Simulation summary

Mg₄Pt₂GaGe [P4̄m2]; r²SCAN; redness a* less yellowness b*: 4.0
MgPd₂Si [Fm3̄m]; r²SCAN; redness a* less yellowness b*: 1.4
L12 Zr₃In; r²SCAN; redness a* less yellowness b*: -4.1
In₅Bi₃ [I4/mcm]; r²SCAN; redness a* less yellowness b*: -1.7